Computed values

LiV2F6 (space group P312) / r2SCAN+U / cell volume per atom 10.8 Å3/atom
Li3MgCo4O8 (space group R-3m), element: Co / PBEsol+U+V / average linear-response Hubbard U 8.02 eV / average metal–ligand intersite Hubbard V from linear response 0.95 eV / fraction of d character at the top of the valence band in PBEsol+U+V 21 %
AgHg2Br5 (space group Cm) / r2SCAN+rVV10 / magnetization M 0.00 μ_B/atom
Li3MnCl6 (space group C2) / r2SCAN+U / cell volume per atom 20.4 Å3/atom
BaCrI4 (space group I4/mcm) / DFT (PBE) / calculated direct gap Eg^dir 1.40 eV
Li3Bi (space group R3m) / r2SCAN meta-GGA / cell volume per atom 20.8 Å3/atom
CsCuO2 (space group Cmcm) / r2SCAN meta-GGA / density 4.33 g/cm³ / energy relative to the most stable decomposition products -80 meV/atom / cohesive energy of the solid 3.71 eV atom⁻¹
LiCoIn2 (space group Fm-3m) / r2SCAN meta-GGA / magnetization M 0.00 μ_B/atom
EuO (space group Fm-3m) / the free ion's multiplets / effective paramagnetic moment μ_eff of the isolated f-electron ion at 300 K 7.9 μ_B
AuAt2Cl (space group Cm) / r2SCAN+rVV10 / cell volume per atom 34.7 Å3/atom
La2Ti3O9 (space group P4/mmm) / r2SCAN+U / density 5.30 g/cm³ / energy relative to the most stable decomposition products 23 meV/atom
PrMo2Si2C (space group P4/mmm) / DFT (PBE) / density 6.82 g/cm³ / energy relative to the most stable decomposition products -6 meV/atom / electronic density of states at the Fermi level N(EF) 0.52 per eV per atom